DFT results

According to r²SCAN, the (10-11) facet of AgMo6Se8 (silver molybdenum selenide) (R-3, rhombohedral) has a work function of 5.16 eV. At the G0W0 from r²SCAN, before the exciton level, defect spinel Zn2Ti3O8 shows a computed fundamental gap from G0W0 without electron–hole interaction of 4.71 eV. At the r²SCAN level, the (111) surface of HfTi5C3 (C2/m) shows a surface energy per unit area of 2.49 J/m². According to r²SCAN, against HSE06's band edges, Ag_i in wolframite indium orthotantalate has a donor level below the CBM of 1.03 eV and an ionization energy of the deepest defect level, measured from the nearer band edge of 1.84 eV. At the r²SCAN level, the (10-3) surface of Sr6Nb2O11 (P1) (remark: perhaps lowered by a distortion) shows a surface energy per unit area of 1.02 J/m². According to r²SCAN, GaV2O4 (gallium vanadium oxide) (I4_1/amd, tetragonal) has a ρ_calc of 5.36 g/cm³, an energy relative to competing phases of -24 meV atom⁻¹, a cohesion energy of 5.79 eV/atom and a density of states at the Fermi energy of 0.17 per eV per atom. According to r²SCAN, the (10-13) facet of LaNi3Ge2 (lanthanum nickel germanide) (P6_3/mmc, hexagonal) (nonmagnetic calculation) has a surface energy per unit area of 1.49 J/m². At the PBE0 level, K8Li8Pb7MnF48 (P312, trigonal) (remark: the magnetic order is undecided) shows a magnetic moment of 0.04 μ_B/atom. At the r²SCAN+rVV10 level, the (1 1 1) facet of Sc3ZrO (scandium zirconium oxide) (P4/mmm, tetragonal) shows a work function of 3.87 eV. According to r²SCAN, Cu16Fe8SbSi7Se32 (C2, monoclinic) has a ρ_calc of 5.23 g/cm³, an energy relative to competing phases of 37 meV atom⁻¹ and a cohesion energy of 3.72 eV/atom. According to r²SCAN, the (11-23) facet of Ti3O2 (titanium oxide) (R-3c, rhombohedral) has a surface energy per unit area of 1.70 J/m². According to HSE06, Rb2US4 (rubidium uranium sulfide) (I4/mmm, tetragonal) has a computed E_g^dir of 1.38 eV. According to r²SCAN, CaCd2Zn (Cmcm) has a shear modulus μ of 19 GPa and a modulus of elasticity of 51 GPa. At the HSE06 level, Tl2CdTe2 (P21/c) shows a computed E_g^dir of 1.64 eV. At the DD-RSH-CAM with spin-orbit coupling level, chalcopyrite MgSnAs2 shows a computed bandgap of 1.25 eV. According to DD-r²SCANH with spin-orbit coupling, Ag3AuS2 (silver gold sulfide) (R-3m, rhombohedral) has a computed bandgap of 3.08 eV.